When Ga(Sn) in PS₆SbSn (space group R3) (1-in-4 replacement) is calculated with PBE+D3(BJ) (remark: doubtful), the M_tot per cell is 0.184 μB and the maximum spin magnetic moment on a single atom is 0.009 μB.
When Cu(Co) in cobalt(II) chloride (space group C2/m) (1-in-12 replacement) is calculated with r2SCAN+rVV10, the M_tot per cell is 2 μB and the maximum spin magnetic moment on a single atom is 2.598 μB.
We ran PBEsol on a neutral As-on-Al antisite (next to 2 As and 2 P) in Al3P2As (space group C222) (24-atom cell) and found that its M_tot per cell is 0.084 μB and its maximum spin magnetic moment on a single atom is 0.008 μB.
We ran SCAN on Y(Nb)⁰ (6-fold site) in yttrium scandium niobium oxide YScNb₂O₈ (space group P2) (supercell size: 24 atoms) and found that its M_tot per cell is 2 μB and its maximum spin magnetic moment on a single atom is 0.300 μB.
We ran r2SCAN+D4 on As(Se) (site 1 of 3) in Ga₃InSSe₃ (space group P3m1) (1-in-12 replacement) (remark: doubtful: the moment doesn't fit the electron count, so bands are partly filled on this k-mesh) and found that its M_tot per cell is 0.556 μB and its maximum spin magnetic moment on a single atom is 0.070 μB.
We ran PBEsol on Fe(Cd) in cadmium chromium sulfide (space group I4₁/amd) (1-in-4 replacement) and found that its M_tot per cell is 28 μB and its maximum spin magnetic moment on a single atom is 3.059 μB.
We ran AM05 on N substituting for O in ZrO2 (space group Ccce) (under -3.6% of biaxial strain in the (110) plane, 6.25% N) and found that its M_tot per cell is 1 μB and its maximum spin magnetic moment on a single atom is 0.423 μB.
We ran WC on a neutral N vacancy (next to 1 Si) in Hf3Si3N8 (space group R3) (28-atom cell) and found that its M_tot per cell is 1 μB and its maximum spin magnetic moment on a single atom is 0.291 μB.